monoclinic Ag3GaSr3 (C2/m, no. 12)
functional: r²SCAN
theoretical band gap: 0.00 eV

orthorhombic BeCs2S4V (Fddd, no. 70)
functional: HSE
theoretical band gap: 1.36 eV

tetragonal CoFeMnS4 (P4_122, no. 91)
functional: HSE
theoretical band gap: 0.00 eV

tetragonal Cl12IrRb4Sb (P4/mmm, no. 123)
functional: r²SCAN+rVV10
theoretical band gap: 0.00 eV

monoclinic AuTe3TlU (P2_1/m, no. 11)
functional: HSE
theoretical band gap: 0.42 eV

triclinic C22H24N4O10 (P-1, no. 2)
functional: HSE
theoretical band gap: 3.09 eV

orthorhombic Nb3Rh2V3 (Pmm2, no. 25)
functional: r²SCAN
theoretical band gap: 0.00 eV

orthorhombic AgBaLaS3 (Pnma, no. 62)
functional: HSE
theoretical band gap: 2.39 eV

NaCl-type STh
functional: HSE
theoretical band gap: 0.00 eV
experiment: band gap 0 eV (a metal, no gap)

Ra2ZnTeO6 (Fm-3m)
functional: HSE
theoretical band gap: 2.24 eV

monoclinic BaCeCs2O4 (P2/m, no. 10)
functional: r²SCAN
theoretical band gap: 2.30 eV

tetragonal RbSn (I4_1/acd, no. 142)
functional: HSE
theoretical band gap: 1.24 eV